First-principles data

Compound	Space group	System	Functional	Result
hexagonal hafnium disilicide	P6222	-	r2SCAN meta-GGA	ξ_0 (clean limit, r2SCAN) 856 nm; r2SCAN London penetration depth λ_L in the clean limit 44 nm; twice the first moment of the Eliashberg function α²F(ω) in r2SCAN 324 meV²; logarithmic average phonon frequency ω_log 23.5 meV
tetragonal ordered Mg0.5Zn0.5Ga	P4/mmm	(1 1 1)-oriented surface	r2SCAN meta-GGA	work function Φ 3.99 eV
tetragonal ordered Mg0.5Zn0.5S	P-4m2	-	Boltzmann equation in r2SCAN	Wigner coherence term as a fraction of the total lattice thermal conductivity at 300 K (r2SCAN, Boltzmann transport) 0.51 %; κ_L anisotropy (max/min) at 300 K from the r²SCAN phonon BTE 1.26; minimum over directions of the r2SCAN lattice thermal conductivity (LTC) at 300 K 15.1 W/(m K); average frequency-normalised phonon linewidth at 300 K (Boltzmann transport, r2SCAN) 0.96 %; r2SCAN BTE lattice thermal conductivity at 300 K, averaged over x, y and z 17.67 W/(m K)
orthorhombic MgZn2O3	Cmc21	-	r2SCAN meta-GGA	total magnetic moment per atom 0.00 Bohr magnetons per atom
tetragonal Nb3Si	I-4	(1 5 0)-oriented surface	r2SCAN meta-GGA	E_surf 2.52 J m⁻²
tetragonal SrNd2Al2O7	I4/mmm	(1 0 3)-oriented surface	r2SCAN+rVV10	E_surf 1.87 J m⁻²
tetragonal thallium indium diselenide	I4/mcm	-	r2SCAN meta-GGA	incompressibility 28 GPa
Cu2Ga2Te3S	C2	(110) surface	r2SCAN meta-GGA	E_surf 0.39 J m⁻²